Computed values

HSEsol gives orthorhombic Tl$_2$Li$_2$GeTe$_4$ (Fmm2, orthorhombic) a calculated E$_g$ (direct) of 0.89 eV and a crystal density of 6.56 g/cc. r²SCAN predicts that the (310) surface of Sc4S3 (I-43d) has an E$_{surf}$ of 1.02 J/m2.